Calculated properties

r2SCAN-D4/SMD//B3LYP-D4 gives F⁻-induced Si–N bond scission in SiF3-N(SiH3)2 (a cluster representing silicon nitride) in water (4 further explicit waters, etchant at 1 mol/L, an alternative to the lowest path found, associative path) (remark: this method missed its lab check; rough, as a constrained structure stands in for a saddle; ωB97M-V's Si-N barriers are far below those from measured etch rates) a Gibbs energy of activation at 25 °C taken as the largest increase from the reactants or any preceding minimum of 39.9 kJ mol⁻¹. RPBE//r2SCAN+rVV10 gives the reaction NH3 → NH2* + H* (dissociative adsorption) on bare monoclinic HfO2(-111) (1.31 nm² cell) (remark: not checked against measurements) a reactant Ead (negative for exothermic adsorption) of -0.78 eV, a ΔE_rxn (separated reactants → product) of -0.09 eV and an E_product − E_separated reactants at the lowest-energy site found of -0.39 eV. r2SCAN-D4//ωB97X-D3(BJ) gives the product complex of the gas-phase ligand exchange Sb(N(CH3)2)3 + AlH3 → SbH(N(CH3)2)2 + AlH2(N(CH3)2) (singlet) (remark: not checked against measurements) a H_rel (298 K, separated reactants as zero) of -229.3 kJ mol⁻¹. r2SCAN meta-GGA gives an O atom (bonded to 3 Ga; 3.60 Å from the defect) at interstitial H (charge -1; as H on metal; nearest metals Ga at 1.6 Å, Ga at 2.0 Å, Ga at 2.7 Å, Ga at 2.9 Å and Ga at 2.9 Å) in Ga2O3 (amorphous) (remark: such values missed their lab check; a learned potential made the glass; usually not the lowest form at this charge) a ¹⁷O quadrupole coupling C_Q (eQV_zz/h) of 5.18 MHz and a ηQ of 0.55. TASK gives an N vacancy near the interface of Si3N4 on GaN(1-100) (4.4 Å into the GaN from interface 2, at a site bonded to 4 Ga) (remark: one site in one model; the same calculation in HSE06 missed its lab check) an ε(+1/0) − E_VBM, GaN of 2.60 eV and an ε(0/-1) − E_VBM, GaN of 2.66 eV. HSE06//r2SCAN+rVV10 predicts that an isolated Pd adatom on single-layer MoTe2 (remark: the same calculation in r2SCAN+rVV10 missed its lab check on barriers) has a hopping barrier along the easiest diffusion direction of 0.396 eV. r2SCAN on HSE06 geometries gives a pair made of an interstitial H atom and Zr-site Mg in monoclinic zirconia (charge 0, spin 1/2, about C1 symmetry, nucleus: Zr with 7 O at 2.08 to 2.19 Å, 2.08 Å from the atom with the most spin) (remark: this charge is never the stable one; the isotropic part lacks core polarization; in a test radical the isotropic part was over 25% off the all-electron value) a ⁹¹Zr dipolar hyperfine term T (A∥ = a_iso + 2T) of -0.59 MHz. harmonic transition-state theory on optB88-vdW//rev-vdW-DF2 gives the reaction MoCp(CO)2(NO)* → Mo(CO)2(NO)* + (Cp)* on Mo(321) precovered with 6.6 CO per nm² (1.67 nm² cell) (remark: the same calculation in rev-vdW-DF2 missed its lab check on clean surfaces' barriers; the layer rearranges into a higher form than its reference, and a lower one may exist; only an estimate, as no saddle converged; may be too fast, as any rise to the separated fragments isn't counted) a log10 of the forward rate constant in s⁻¹ at 200 °C of -24.0, a log10 of the forward rate constant in s⁻¹ at 300 °C of -17.4, a log10 of the forward rate constant in s⁻¹ at 400 °C of -12.7 and a log10 of the reactive uptake coefficient at 300 °C, excluding site blocking by the layer of 0.0. rev-vdW-DF2 gives Si2Cl6* on Si-terminated C54-TiSi2(111) with 3.7 preadsorbed N(CH3)2* per nm² (1.36 nm² cell) a d(Cl–Si) in the adsorbate of 2.05 Å and an intramolecular Si–Si bond length of the adsorbed species of 2.34 Å. LC-ωPBE-D3(BJ)/SMD//B3LYP-D4 gives the aqueous cleavage of the Ge-H bond of Ge(GeH3)3-H (a cluster model of germanium) by acid hydrolysis with H3O⁺ (3 further explicit waters, etchant at 1 mol/L, direct path with no adduct) (remark: this method missed its lab check; ωB97M-V's barriers for Ge and SiGe are far above those from measured etch rates) a Gibbs energy of activation at 25 °C taken as the largest increase from the reactants or any preceding minimum of 149.6 kJ mol⁻¹ and a base-10 logarithm of the per-bond Eyring rate in s⁻¹ at 25 °C and an etchant concentration of 1 mol L⁻¹ of -13.4. RPBE on r2SCAN geometries predicts that Ta_i diffusion in TiB2 (titanium diboride) [P6/mmm, hexagonal] (remark: not checked against measurements) has an in-plane migration barrier, (001) plane of 3.45 eV and an upper limit on the migration energy for diffusion in all three dimensions of 4.09 eV. HSE06 on r2SCAN geometries predicts that a Ga atom (bonded to 4 O; 3.53 Å from the defect) at an O vacancy (charge 0; the missing O was bonded to 2 In and 2 Ga; nearest metals Ga at 1.7 Å, Ga at 1.8 Å, In at 2.0 Å, In at 2.4 Å and In at 3.5 Å) in non-crystalline In–Ga–Zn oxide with [In]:[Ga]:[Zn] = 3:2:1 (remark: such values missed their lab check; a learned potential made the glass; includes a lasting rearrangement of the glass) has a ⁷¹Ga quadrupolar coupling constant C_Q of 16.1 MHz. r2SCAN meta-GGA gives BP (F-43m) with a substitutional tin concentration of 1.3×10²¹ cm⁻³ (3.12% of the boron sublattice) (periodic array of neutral dopants, at the undoped r2SCAN lattice) (remark: the same calculation in HSE06 missed its lab check) a relative change in optical effective mass due to spin-orbit coupling for the undoped host with rigid bands at the same electron density of 0.0 %. DFT (PBEsol) gives Fe_Zr at the prismatic ⟨a⟩ edge dislocation in Zr (zirconium) [P63/mmc, hexagonal] (Burgers vector 1/3⟨11-20⟩, line along [0001], glide plane (1-100), one defect per 10.2 Å of line) a dNN(Fe) at the dislocation core of 2.51 Å, a Löwdin atomic charge of Fe at the dislocation core of 0.27 e, a separation between the most favourable binding site and the centre of the dislocation core of 2.3 Å and a ΔV/V (Voronoi) of its most favorable site in the clean core of -4.0 %. binary-encounter-Bethe (BEB) theory on G0W0 levels//ωB97X-D3(BJ) gives gaseous NbF5(CO) (name: carbonylpentafluoroniobium) (remark: not checked against measurements) a peak value of the total electron ionisation cross-section Q_ion of 12.3 Å² and a position of the maximum in the electron ionisation cross-section of 114 eV. DFT (PBEsol) gives an isolated Ni adatom on single-layer WS2 (remark: the same calculation in r2SCAN+rVV10 missed its lab check on barriers) a hopping barrier along the easiest diffusion direction of 0.973 eV. PBEsol ΔSCF on HSE06 geometries gives an O atom (bonded to 2 Si at 1.60 Å with an angle of 134°; 3.0 Å from the defect's centre; 5.2 Å into the amorphous SiO2 from the other interface) at interstitial H (charge -1; 6.0 Å into the amorphous SiO2 from the interface) in a stack of SiO2/Si(111) stack (remark: atoms' shifts narrowly missed their lab check; one small model of the interface) an O 1s core-level shift (CLS) referenced to the same atom in the defect-free cell of -0.68 eV, an O 1s core-level shift in the initial-state approximation, with respect to the same atom in the absence of the defect of -0.66 eV and a final-state relaxation contribution to the O 1s BE shift vs. the same atom with no defect of -0.02 eV. DD-PBE0 on HSE06 geometries gives a pair made of Si-site Ga and Si-site Ga in α-quartz silica (charge -1, spin 1/2, about C1 symmetry, nucleus: Ga with 4 O at 1.77 to 1.92 Å, part of the defect, 1.92 Å from the atom with the most spin) a ⁶⁹Ga quadrupole coupling constant of 42.3 MHz and an atomic spin population (Voronoi partitioning) of -0.005 electrons. RPBE ΔSCF on r2SCAN+rVV10 geometries gives a Cl atom (bonded to 3 Co of the surface; one of 4 alike) of reacted SnCl4 (split into Sn (on Co) and 4 × Cl (on Co)) on bare Co(0001) (coverage 1.19 per nm²) (remark: not checked against measurements; other products may be lower) a ΔBE(Cl 2p3/2) vs. Cl bonded to Sn in SnCl4(g) (adsorbate-free surface work function Φ added) of -2.70 eV. ωB97M-V/SMD//B3LYP-D4 with no outer waters predicts that [Zn(C6H6NO6)(H2O)2]− in water (distorted octahedral, singlet, ligand bound by 1 amine N and 3 carboxyl O; ligand, in any protonation state: nitrilotriacetate) has an intrinsic atomic orbital partial charge on zinc of 1.55 e, an intrinsic atomic orbital charge on the nitrilotriacetate ligand of -2.67 e, an average intrinsic atomic orbital (IAO) charge per coordinated water molecule of 0.06 e and a charge of the most positive hydrogen atom in the intrinsic atomic orbital basis of 0.435 e. r2SCAN+rVV10 with HSE06 band edges predicts that C on Sb's site in BiSbTe3 [P2/m] (an ordered alloy) (remark: an unsure finite-size correction; a charge may not be stable; this method missed its lab check on levels) has a ZPL energy for hole capture by the -1 charge state of 0.41 eV. RPBE gives adsorbed N atom on the bare (100) surface of TiC (coverage 0.82 per nm²) (remark: the same calculation in r2SCAN+rVV10 missed its lab check; a bond of the surface opens) an adsorption energy, negative when adsorption is favourable of -5.15 eV and an adsorption energy E_ads, with ½ E(N2) as the adsorbate reference of -0.09 eV. ωB97M-V/SMD//B3LYP-D4 predicts that the aqueous cleavage of the Si-O bond of SiF-O at a corner of the prism Si6O9, on the edge between its two triangles, whose other corners bear H (a cluster model of SiO2) by F⁻ (3 further explicit waters, etchant at 1 mol/L, associative path) (remark: this method missed its lab check) has an E_elec(RC) rel. to isolated reactants of -32.8 kJ mol⁻¹, an electronic energy of the first transition state (Si-F bond formation) relative to the separated reactants of -26.3 kJ mol⁻¹, an electronic energy of the first intermediate (adduct) relative to the separated reactants of -77.4 kJ mol⁻¹, an electronic energy at the second saddle point (forming Si···O bond) with the separated reactants taken as zero of -61.3 kJ mol⁻¹, an electronic energy of the adduct intermediate IM2 with respect to the separated reactants of -79.2 kJ mol⁻¹ and a TS3 ΔEel vs. isolated reactants (Si-O breaking, 3 H transfers) of -26.8 kJ mol⁻¹. r2SCAN meta-GGA gives a Ga-vacancy complex in Ge (germanium) (at the measured lattice, charge -1) (remark: the ground state's spin is unsure) a QTAIM charge of a single Ge atom 4.9 Å away from the defect centre of 0.00 e and an average Bader charge of 5 Ge atoms 5.0 Å from the defect center of -0.01 e.